Calculated properties

| Crystal | Method | Remark | Minimum adatom–Ru distance at the TS of the lowest-barrier hop [Å] | Δz from the clean surface's topmost atom, at the saddle point of the hop with the lowest activation energy [Å] | Bader charge at the transition state of the lowest-barrier hop [e] | Magnitude of the adatom's Hirshfeld spin moment at the transition state of the lowest-barrier hop [μ_B] |
|---|---|---|---|---|---|---|
| Mo monomer on Ru(0001) with a quarter of the first-layer atoms replaced by Zn | DFT-PBEsol | the added element's arrangement is assumed | 2.15 | 1.42 | 0.44 | 0.00 |